{"compound": "CuPd(110)/wurtzite-type BeO(11−20)", "method": "r2SCAN+rVV10", "vertical distance across the interface [Å]": 2.21}